| compound | system | functional | remark | ΔEIS vs. neutral site + H2O(g) [eV] | saddle-point energy relative to the neutral site and H2O at infinite separation [eV] |
|---|---|---|---|---|---|
| an O vacancy near the interface of amorphous SiO2 on β-Ga2O3(-201) | 5.1 Å into the amorphous SiO2 from interface 1, total charge 0, reaction: Si-Si + H2O → Si-OH + H-Si | r2SCAN | one path at one site in one model; an end point may not be fully relaxed; not checked against measurements | 0.18 | 1.42 |